DFT results

- PtRh4 (I4/m), (100) face, 9.0 Å film: LDA electronic density of states near the Fermi level (within about 0.2 eV) 1.599 states/eV per atom
- PbSnCa8O10 (P4): GGA-PBEsol (remark: doubtful) direction-averaged hole mass mh (harmonic mean) 0.783 m_e
- InAl7N8 (Pm), C substituting for N (site 2 of 8), 1 in 16: r²SCAN total magnetic moment per cell 1 μB, largest atomic spin magnetic moment 0.438 μB
- In2Zn2S5, neutral Zn-site vacancy (V_{Zn}) (site 2 of 2) in a sheet, 36-atom cell: r²SCAN (remark: doubtful: the moment doesn't fit the electron count, so bands are partly filled on this k-mesh) computed largest spacing between adjacent energy levels near the Fermi level 0.505 eV, computed HOMO-LUMO energy gap ΔEHL 0.000 eV
- BiBaK, (11-20)-oriented slab, about 12 Å thick: GGA-PBEsol work function Φ 2.67 eV
- MnCr5Ta6 (Immm), (001) face, 6.5 Å film: HISS (remark: doubtful) spin polarisation near the Fermi level -46.70 %
- ordered CoGa0.5Al0.5, (110)-oriented slab, about 8 Å thick, with Hf for the outermost Al: SG4 computed VBM–CBM gap 0.00 eV
- WTi (Pmmn), neutral W-site vacancy (V_{W}) (next to 4 Ti and 4 W), 32-atom cell, Ti-rich: HSE06 (remark: doubtful: it includes the strain energy of another functional's geometry) ΔEf 2.63 eV
- ZrSeTe (P6_3mc), 2D slab, 1 layer: HSE06+D3(BJ) (remark: doubtful) ionization potential (IP) 5.11 eV
- VPbAsO6 (P312), (11-20) face, 10.0 Å film: HSE06 computed VBM–CBM gap 2.88 eV
- OsKF6 (R-3), (11-20) face, 11.3 Å film: vdW-DF-C09 largest atomic spin magnetic moment 1.960 μB
- Ge5Se6 (C2/m): mBEEF (remark: doubtful: it includes the strain energy of another functional's geometry) formation enthalpy -0.07 eV atom⁻¹
- SnGa3Ni4Sr2 (C222), Tl at the Ga position (Tl_{Ga}) (4-fold site), 1 in 9: HSE06 energy of substitution 0.76 eV
- InRuLa3 (R3c), Ag at the In position (Ag_{In}), 1 in 6: HSE06 (remark: doubtful: it includes the strain energy of another functional's geometry) energy of substitution 1.02 eV
- CrTiSr2O6 (Fm-3m), neutral interstitial Li (Li_{i}), 40-atom cell: r²SCAN electronic density of states near the Fermi level (within about 0.4 eV) 0.265 states/eV per atom, spin polarisation near the Fermi level 99.97 %, total magnetic moment per cell 9 μB, largest atomic spin magnetic moment 2.187 μB
- Ag2Au3Sr (P6/mmm), Li at the Au position (Li_{Au}), 1 in 18: GGA-PBEsol energy of substitution -0.28 eV